First-principles data

NaAgF2 (R-3m) by HSE06 -> calculated smallest valence-to-conduction band separation at the same k-point 3.75 eV, calculated band gap with SOC 3.30 eV
KBaHf6N9 (P312) by r²SCAN -> net magnetic moment μ 0.0 μ_B/atom
Ti2CrTc3 (Cmmm) by r²SCAN -> formation energy -0.3 eV atom⁻¹
τ-Co21Al2B6 by r²SCAN -> maximum on-site magnetic moment 2.12 Bohr magnetons, volume magnetization μ0M 1.08 T, magnitude of the spin polarisation of the Fermi-level density of states 56 %, energy of the lowest non-ferromagnetic order relative to the ferromagnetic state 26 meV per magnetic atom
silicon carbide (P-3m1) by r²SCAN+rVV10 -> G 196 GPa, Young's modulus 456 GPa [lab value: SiC (phase not stated): Young's modulus = 410 GPa (ceramic, 293 K); SiC (α, P63mc): shear modulus = 191 GPa (polycrystal, dynamic resonance)]
AuAl (P213) by r²SCAN -> calculated electronic band gap 0.0 eV [lab value: AuAl (monoclinic B31, P21/m): band gap = 0 eV (metallic, no gap)]
Ti2MoHg (Fm-3m), (111) facet by r²SCAN+rVV10 -> surface formation energy 2.3 J/m2
CsBe4As3 (P4/mmm) by r²SCAN+rVV10 -> net magnetic moment μ 0.0 μ_B/atom
ScZr2N3 (P63mc), Cu at infinite dilution by r²SCAN -> ΔH_sol(Cu) 1.62 eV, solution energy of Cu referenced to its chemical potential at saturation 1.62 eV, relaxation volume of the Cu solute -2.0 Å³, ΔH_sol(saturation) − ΔH_sol(elemental reference) 0.00 eV
PdAg4Au7 (P-3m1) by r²SCAN -> bulk modulus B 139 GPa
1T'-tantalum ditelluride (C2/m) by r²SCAN+D4 -> crystallographic density Dx 8.92 g/cc, formation energy ΔEcp relative to the most competing phases -41 meV/atom, density of states at the Fermi level 0.35 per eV per atom [lab value: density = 9.4 g/cm³]
VIr4Zn3 (Pmmn) by r²SCAN -> G 101 GPa, Young's modulus 266 GPa